monoclinic ZrO2 (P21/c), Cr on Zr's site, in its lowest form at each charge by DFT (r2SCAN) (remark: not checked against measurements) => V$_{rel}$ (q = -2, E$_F$ = VBM) 3.6 Å³, relaxation volume for q = -2, E$_F$ at the CBM 3.3 Å³